[transition-state theory on optB88-vdW//r2SCAN+rVV10] amorphous HfO2 surface with an OH density of 6.7 nm⁻², HfCl4 adsorbed on a full inhibitor layer of 1,2-ethanedithiol (bound by ethanedithiol + OH* → C2H5S2* + H2O; 3.3 per nm²), less one molecule per cell,, 1.19 nm² periodic slab model (remark: not checked against measurements; one patch of a glass that a learned potential made; with estimated vibrations): activation energy for molecular desorption from the Arrhenius equation at 250 °C = 1.34 eV, log10 k_des (k_des in s⁻¹) for desorption of the intact molecule at 150 °C = 1.7, log10 k_des (k_des in s⁻¹) for desorption of the intact molecule at 250 °C = 4.8, log10 k_des (k_des in s⁻¹) for desorption of the intact molecule at 350 °C = 6.8